Calculated properties

According to r2SCAN, SnAu3Sb2 (I4/mmm) has a hyperbolic bandwidth of 0.00 eV and an interband ε2 averaged over 800–2500 nm of 57.
At the r2SCAN level, Zn5MgBa6 (Cmmm) shows a hyperbolic bandwidth of 0.00 eV and an interband ε2 averaged over 800–2500 nm of 23.
According to r2SCAN, Rh3Co2Ca2B4 (Fmmm) has a hyperbolic bandwidth of 0.00 eV and an interband ε2 averaged over 800–2500 nm of 27.
At the r2SCAN level, Cu2Y5Sb (I4/mcm) shows a hyperbolic bandwidth of 0.00 eV and an interband ε2 averaged over 800–2500 nm of 37.
According to r2SCAN, Cu3SrS3 (R-3) has a hyperbolic bandwidth of 0.46 eV and an interband ε2 averaged over 800–2500 nm of 4.2.
According to r2SCAN, LaCo2Ga (R-3m) has a hyperbolic bandwidth of 0.00 eV and an interband ε2 averaged over 800–2500 nm of 32.
At the r2SCAN level, Mo3WNbTa (P2_1/m) shows a hyperbolic bandwidth of 0.00 eV and an interband ε2 averaged over 800–2500 nm of 38.
According to r2SCAN, Sn3In3Mg2 (Pmmm) has a hyperbolic bandwidth of 0.00 eV and an interband ε2 averaged over 800–2500 nm of 72.
According to r2SCAN, Ir3Sc2Ge (R-3m) has a hyperbolic bandwidth of 0.00 eV and an interband ε2 averaged over 800–2500 nm of 47.
According to r2SCAN, InCu3S4 (Pmn2_1) has a hyperbolic bandwidth of 0.00 eV and an interband ε2 averaged over 800–2500 nm of 12.
According to r2SCAN+rVV10, Ba2IrInN (P4/mmm) has a hyperbolic bandwidth of 0.00 eV and an interband ε2 averaged over 800–2500 nm of 36.
According to r2SCAN, Ca2AuGe (P4/mmm) has a hyperbolic bandwidth of 0.00 eV and an interband ε2 averaged over 800–2500 nm of 37.
According to r2SCAN+rVV10, InSr3O (P6_3/mmc) has a hyperbolic bandwidth of 0.00 eV and an interband ε2 averaged over 800–2500 nm of 11.
At the r2SCAN level, Zn7Ag3Cu2 (P2/m) shows a hyperbolic bandwidth of 0.00 eV and an interband ε2 averaged over 800–2500 nm of 44.
According to r2SCAN, GaCoLa2C (P4/mmm) has a hyperbolic bandwidth of 0.00 eV and an interband ε2 averaged over 800–2500 nm of 41.
According to r2SCAN, AuAgPt2Sc4 (R-3m) has a hyperbolic bandwidth of 0.00 eV and an interband ε2 averaged over 800–2500 nm of 25.
According to r2SCAN, CoFe6Ge (R-3m) has a hyperbolic bandwidth of 0.00 eV and an interband ε2 averaged over 800–2500 nm of 37.
According to r2SCAN, GaAu4MgSc2 (R-3m) has a hyperbolic bandwidth of 0.00 eV and an interband ε2 averaged over 800–2500 nm of 46.
At the r2SCAN level, SnNb3Ti4 (P4/mmm) shows a hyperbolic bandwidth of 0.00 eV and an interband ε2 averaged over 800–2500 nm of 59.
At the r2SCAN level, SrAl8 (I4/mmm) shows a hyperbolic bandwidth of 0.00 eV and an interband ε2 averaged over 800–2500 nm of 81.
According to r2SCAN, GaPd4Ca2Ge3 (P-4m2) has a hyperbolic bandwidth of 0.00 eV and an interband ε2 averaged over 800–2500 nm of 39.
According to r2SCAN, Zn2AuLa3 (P4/mmm) has a hyperbolic bandwidth of 0.00 eV and an interband ε2 averaged over 800–2500 nm of 37.
At the r2SCAN level, SrPtZn2 (Pnma) shows a hyperbolic bandwidth of 0.00 eV and an interband ε2 averaged over 800–2500 nm of 31.
At the r2SCAN level, Al5Cu4Ca2 (Fmmm) shows a hyperbolic bandwidth of 0.00 eV and an interband ε2 averaged over 800–2500 nm of 38.
According to r2SCAN, Ba2Zn15Al2 (R-3m) has a hyperbolic bandwidth of 0.00 eV and an interband ε2 averaged over 800–2500 nm of 66.
At the r2SCAN level, Ca2ZnIn8 (P4/mmm) shows a hyperbolic bandwidth of 0.00 eV and an interband ε2 averaged over 800–2500 nm of 67.
According to r2SCAN, Ga4Ag2Y3 (C2/m) has a hyperbolic bandwidth of 0.00 eV and an interband ε2 averaged over 800–2500 nm of 30.
At the r2SCAN level, In5ZnBa6 (Cmmm) shows a hyperbolic bandwidth of 0.00 eV and an interband ε2 averaged over 800–2500 nm of 25.
According to r2SCAN, Ga2Rh3Sr (P6/mmm) has a hyperbolic bandwidth of 0.00 eV and an interband ε2 averaged over 800–2500 nm of 34.
At the r2SCAN level, AlRh6Ti (P4/mmm) shows a hyperbolic bandwidth of 0.00 eV and an interband ε2 averaged over 800–2500 nm of 60.
At the r2SCAN level, Ga5Ag3Ba2 (P-4m2) shows a hyperbolic bandwidth of 0.00 eV and an interband ε2 averaged over 800–2500 nm of 34.
According to r2SCAN, Rh2Ni (P4/nmm) has a hyperbolic bandwidth of 0.00 eV and an interband ε2 averaged over 800–2500 nm of 84.